Simulation summary

- Na (single atom) / free-standing pristine 1L 1H-MoS$_{2}$, adsorbed state, relaxed: r2SCAN+rVV10 (remark: the spin state depends on the k-mesh) Hirshfeld moment of Na 0.00 μB, net spin moment 1 μB
- Na (single atom) / free-standing pristine 1L 1H-MoSe$_{2}$, adsorbed state, relaxed: r2SCAN+rVV10 (remark: the spin state depends on the k-mesh) Hirshfeld moment of Na 0.00 μB, net spin moment 1 μB